{"compound": "C16H26Co2O4P2", "space_group": "P-1", "method": "HSE06", "calculated Eg (direct) [eV]": 4.19, "calculated E_gap with SO coupling [eV]": 4.19}
{"compound": "CaNiRuAs2", "space_group": "I-4m2", "method": "r2SCAN", "ρλ product along the least favorable axis [×10⁻¹⁶ Ω m²]": 24.1, "transport spin polarization [%]": -12}